Formula & Case & Method & Remark & Core-level C 1s binding-energy shift (relative to C bonded to 2 H and 2 C in gaseous BuOH, 1.52 and 1.52 Å from its heavy neighbours) [eV] & Initial-state part of the C 1s shift (relative to C bonded to 2 H and 2 C in gaseous BuOH, 1.52 and 1.52 Å from its heavy neighbours) [eV] & Final-state (screening) part of the C 1s shift (relative to C bonded to 2 H and 2 C in gaseous BuOH, 1.52 and 1.52 Å from its heavy neighbours) [eV] \\
\hline
α-cristobalite SiO2(101) with 4.9 Q³ silanols/nm² & C atom (in a molecule with no bond to the surface; bonded to 2 H and 2 C; one of 2 alike) of intact adsorbed BuOH, adsorbate coverage of 0.61 per nm² & r2SCAN ΔSCF on r2SCAN+rVV10 geometries & not checked against measurements & -0.13 & 0.59 & -0.72 \\